Compound  Symmetry  System  Functional  Remark  Result
HfTeHBr  R3m  -  rVV10  -  volume 21 Å³/atom
BaSrCo2Ga2Sn4  Amm2  -  rMS-RPBEl  -  density of states within about 0.2 eV of the Fermi level 0.659 states/eV per atom
GaIn3N3Sb  R3m  -  DFT-PBEsol  -  lowest optical phonon at the zone centre (negative if imaginary) 37.49 cm⁻¹
LiHgBiF6 (lithium mercury bismuth fluoride)  P3  -  DFT-HSE06  -  theoretical smallest direct gap 5.495 eV
Hg3NBr3  Pm  -  HISS+SOC  -  theoretical band gap 1.8 eV
WRuN2  P3m1  -  DFT-PBEsol  -  elastic Debye temperature 407.2 K
Zn3BeTeS3  Cm  -  DFT-PBEsol  -  mean electronic relative permittivity 6.732; long-wavelength refractive index (mean over directions) 2.595
BaCaLaNbO6  I-4  -  BEEF-vdW  doubtful  hole mass (harmonic mean over directions) 2.551 m_e
LaPdP (lanthanum palladium phosphide)  P6_3/mmc  -  WC  -  density of states within about 0.2 eV of the Fermi level 0.334 states/eV per atom
Ba3Cr2S6 (barium chromium sulfide)  I4/mmm  -  DFT-PBEsol  -  density of states within about 0.4 eV of the Fermi level 0.345 states/eV per atom; spin polarisation near the Fermi level 81.87 %; shear modulus (Hill average) 28.21 GPa; Young's modulus (Hill average) 72.72 GPa; elastic constant C11 104.3 GPa; elastic constant C12 46.93 GPa
FeBa2O2F2  I4/mmm  in the unit cell of Sr2FeO2F2  DFT-r2SCAN  -  theoretical band gap 0.0 eV
intermetallic ScTiIrGa  P4mm  -  DFT-PBEsol  -  elastic Debye temperature 338.1 K
intermetallic Pt3Cu2  R-3m  pressure: 8 GPa  EAM (force field)  -  volume 13 Å³/atom
PbCs2Br2At2  I4/mmm  pressure: 1.5 GPa  DFT-r2SCAN  doubtful: two programs disagree under PBEsol  lattice constant c 18.88 Å
intermetallic LaScPt2Zn  I-4m2  (001) biaxial strain, ε = +3%  r²SCAN+SOC  -  volume 21 Å³/atom
intermetallic CaAgCu  P4/nmm  -  DFT-PBEsol  -  formation energy -0.1 eV/atom
CuC2N2Se2  P-1  -  HSE06+D3(BJ)  -  largest spin moment on one atom 0.594 μB
Y2AlInBr8 (yttrium aluminum indium bromide)  P-1  in the unit cell of Y2AlInI8  r²SCAN+rVV10  -  lowest optical phonon at the zone centre (negative if imaginary) -77.92 cm⁻¹
CaPbO3 (calcium lead oxide)  C2/m  -  MACE-MPA-0+D3(BJ) (machine-learned potential)  -  shear modulus (Hill average) 33.38 GPa; Young's modulus (Hill average) 89.85 GPa; Poisson's ratio (Hill average) 0.346; longitudinal speed of sound in a polycrystal 4.713 km/s; transverse speed of sound in a polycrystal 2.288 km/s; elastic Debye temperature 307.8 K
Ga4TeSe2S  Pm  -  r²SCAN+D3(BJ)  -  hole mass (harmonic mean over directions) 0.356 m_e
NiTa2O6 (nickel tantalum oxide)  C2/m  -  DFT-PBEsol  -  formation energy -2.3 eV/atom
BaCaCdSe3 (barium calcium cadmium selenide)  Cmcm  -  DFT-r2SCAN  -  density 5.016 g/cm³; mean distance to the nearest neighbour 2.803 Å; lattice constant a 4.365 Å; lattice constant b 14.43 Å; lattice constant c 11.07 Å; mean distance from the Se site to its first shell of neighbours 2.901 Å
Cs3Au2Cl (cesium gold chloride)  Immm  -  DFT-HSE06  without LO-TO splitting  highest zone-center phonon 101 cm-1
YTaB4 (yttrium tantalum boride)  P6/mmm  in the unit cell of YVB4  DFT-r2SCAN  -  resistivity at 300 K 6 μΩ cm
CaY3Pt4Cd2  C2  -  DFT-PBEsol  -  longitudinal speed of sound in a polycrystal 3.870 km/s; transverse speed of sound in a polycrystal 1.867 km/s; elastic Debye temperature 225.6 K
ZrVC  I-42d  -  HSE12s  -  volume 14 Å³/atom
BaCaI4 (barium calcium iodide)  Cmmm  -  DFT-r2SCAN  -  volume 50 Å³/atom
CuNb2Sb3 (copper niobium antimonide)  P-4m2  -  DFT-PBEsol  -  lowest optical phonon at the zone centre (negative if imaginary) 91.67 cm⁻¹
intermetallic Ca2AgMg  Amm2  -  DFT-HSE06  -  volume 31 Å³/atom
trigonal BaSi2  -  applied [0001]–[1-100] shear of +3.6%  DFT-HSE06  -  lowest optical phonon at the zone centre (negative if imaginary) 122.3 cm⁻¹
Ti3VO6 (titanium vanadium oxide)  R3  -  DFT-PBEsol  -  bulk modulus 230 GPa
CaMg5P4  P-3m1  +2.4% biaxial strain in the (0001) plane, other dimensions held  DFT-PBEsol  -  energy relative to the unstrained cell 11.39 meV/atom; mean in-plane stress, positive in tension 3.574 GPa